Calculated properties

Si2GeSn (P3m1), neutral Si-on-Sn antisite, 36-atom cell | PBEsol | density of states within about 0.4 eV of the Fermi energy 0.085 states/eV per atom
AgCuZn (Imma, No. 74) | SCAN | density of states within about 0.4 eV of the Fermi energy 0.325 states/eV per atom
LaSiGeNbO₈ (I4̄m2, No. 119) | BLYP | mean atomic volume 13.1 Å3/atom
Ni₃Al₅ (C2/m, No. 12) | PBEsol | a-axis lattice constant 9.319 angstrom | lattice parameter b 5.416 angstrom | c-axis lattice parameter 4.399 angstrom | lattice angle β of the conventional cell 111.4 degrees
Ta₄NbVN₆ (P6̄, No. 174) | PET-OMAD-S (machine-learned potential) | mean atomic volume 10.9 Å3/atom
La4AlFe3O12 (Im-3m) | PBE (remark: doubtful: the cell and its end members may not have kept one structure) | enthalpy of mixing ΔH_mix from the Pm3̄m end members LaAlO₃ and LaFeO₃ 25.39 meV/atom
Pb₂TiSnO₆ (Fm3̄m, No. 225) | PBE+U | mean atomic volume 13.3 Å3/atom
Ta₃SiC₄ (P4̄3m, No. 215), neutral Si vacancy (VSi), 32-atom cell, chemical potentials of the pure elements | SevenNet-0 (machine-learned potential) | formation energy E_f 4.47 eV
HfSnO4 (Pmn21), In substituting for Sn, 1 in 4 | PBE | energy of substitution 2.12 eV
ordered Sc₀.₆In₀.₄N(1 0 0) (C2/m, No. 12), thickness t = 18.7 Å | PET-OMat-S (machine-learned potential) | specific surface energy 2.08 J/m²
AlAsN₂O(0 1 0) (Cc, No. 9), thickness t = 11.6 Å | r2SCAN+D3(BJ)-ATM | conduction band minimum below the vacuum level 3.98 eV
In₃Al₃Sb₅P (Cm, No. 8) | PBEsol+D3(BJ) (remark: doubtful: it includes the strain energy of another functional's geometry) | enthalpy of mixing ΔH_mix from the R3m end members InAlSb₂ and InAlP₂ 9.345 meV/atom
PdNi(101̄0) (R3̄m, No. 166), thickness t = 6.1 Å | PBEsol | total magnetic moment per atom 0.53 μB/atom
Ru₅Pt₃ (Pmm2, No. 25), Pt-site Au (AuPt) (site 3 of 3), x_Au = 8.33% | r²SCAN | density of states within about 0.4 eV of the Fermi energy 1.094 states/eV per atom
EuIn2Bi2 (P-3m1), (10-10) surface, 9.2 Å film | PBEsol | max. atomic spin moment ms 6.822 μB
TaMoS4 (P-6m2), Cl substituting for S (next to 3 Ta), 1 in 16 | rev-vdW-DF2 | density of states within about 0.4 eV of the Fermi energy 0.247 states/eV per atom
SnCuO₂ (P4mm, No. 99) | PBE+D3(BJ) | mean atomic volume 15.5 Å3/atom
HfPtS₂Se₂ (Pm, No. 6), neutral antisite Pt on the S sublattice (PtS) (next to 1 Hf and 2 Pt), 24-atom cell, chemical potentials of the pure elements | SCAN (remark: doubtful: it includes the strain energy of another functional's geometry) | formation energy E_f 1.51 eV
coesite (silica) (C2/c, No. 15), neutral O vacancy (VO) (site 3 of 5), 24-atom simulation cell, O-rich chemical potentials | SevenNet-l3i5 (machine-learned potential) | formation energy E_f 6.50 eV
Mo₂Si₃C₅ (R3m, No. 160), Si-site Sb (SbSi) (site 3 of 3), 1 of 12 replaced | PBE | density of states within about 0.4 eV of the Fermi energy 0.344 states/eV per atom
ordered Hf₀.₅Ti₀.₅N (P3m1, No. 156) | PBE | density of states within about 0.4 eV of the Fermi energy 0.351 states/eV per atom
CuPt-ordered InGaP2 (R3m), (11-20) surface, 4.1 Å film | PBEsol | valence band maximum below the vacuum level 5.51 eV
zinc blende indium bismuthide, In-site Pb (PbIn), 1 of 16 replaced | PBEsol | density of states within about 0.4 eV of the Fermi energy 0.149 states/eV per atom
ordered W₀.₅Mo₀.₅O₃ (Pmn2₁, No. 31), 2D form, number of layers: 2 | LDA | computed minimum vertical band gap 2.228 eV